{"compound": "InN (indium nitride)", "system": "(11-20) face, 3.6 Å thick film", "method": "PBE", "ionization energy [eV]": 5.46}
{"compound": "Pt2S2SeTe", "space_group": "P3m1", "system": "sheet, 1 layer", "method": "LDA", "remark": "doubtful", "ionization energy [eV]": 5.63}
{"compound": "Ga2AlAs2Sb", "space_group": "I-4m2", "system": "(100) surface, 4.2 Å film", "method": "PBE", "ionization energy [eV]": 4.97}
{"compound": "rock-salt PbTe", "space_group": "Fm-3m", "system": "(110) surface, 18.6 Å film", "measured": "PbTe (Fm-3m): ionisation energy = 4.9 eV (photoemission threshold)", "method": "r2SCAN", "ionization energy [eV]": 4.97}
{"compound": "Br4 Cl1 Na5", "space_group": "I4/mmm, tetragonal", "system": "(100) face, 4.2 Å thick film", "method": "PBE", "ionization energy [eV]": 6.20}
{"compound": "NaBiSeTe", "space_group": "R3m", "system": "(11-20) surface, 4.4 Å film", "method": "HSE06", "ionization energy [eV]": 5.35}
{"compound": "Pt1 S3 Se3 Sn2", "system": "two-dimensional structure", "method": "HSE06@PBE", "remark": "doubtful", "ionization energy [eV]": 6.17}
{"compound": "zinc-blende CuCl", "space_group": "F-43m", "system": "(110) surface, 9.4 Å film", "method": "PBE", "ionization energy [eV]": 4.63}
{"compound": "Al2 Ga1 In1 Sb4", "space_group": "Cm, monoclinic", "system": "(010) face, 11.0 Å thick film", "method": "rSCAN", "ionization energy [eV]": 4.96}
{"compound": "wurtzite SiGe", "space_group": "P63mc, hexagonal", "system": "(11-20) face, slab thickness 9.9 Å, H-passivated", "method": "HSE06@PBE", "ionization energy [eV]": 4.92}
{"compound": "S1 Se1 Sn1", "system": "neutral Sn vacancy (next to 2 S and 4 Se) in a sheet, 27-atom supercell", "method": "PBE", "remark": "doubtful", "ionization energy [eV]": 5.86}
{"compound": "C4 Si3 Sn1", "space_group": "R3m, rhombohedral", "system": "(11-20) face, 6.4 Å thick film", "method": "HSEsol", "ionization energy [eV]": 5.78}
{"compound": "InI (indium(I) iodide)", "space_group": "Cmcm, orthorhombic", "system": "(001) face, 9.4 Å thick film", "method": "PBEsol", "ionization energy [eV]": 5.15}
{"compound": "As2 Mg1 Sn1", "space_group": "R3m, rhombohedral", "system": "(11-20) face, 6.5 Å thick film", "method": "PBE", "ionization energy [eV]": 5.01}
{"compound": "In2TeSe", "space_group": "P3m1", "system": "sheet, 2 layers", "method": "PBEsol+D3", "ionization energy [eV]": 5.23}
{"compound": "Ga2 S1 Se1", "system": "two-dimensional structure", "method": "PBE", "remark": "doubtful", "ionization energy [eV]": 5.97}